r2SCAN+rVV10 run on monoclinic C10H14F3NO3S (P2_1) finished: energy above the convex hull = 264 meV per atom, crystal binding energy relative to isolated atoms = 4.49 eV per atom, volumetric mass density = 1.56 g/cm³
r2SCAN meta-GGA run on BaBeTiO4 (Cm) finished: minimum beryllium–oxygen bond distance d_min = 1.62 Å, minimum titanium–oxygen bond distance d_min = 1.81 Å, minimum barium–oxygen bond distance d_min = 2.62 Å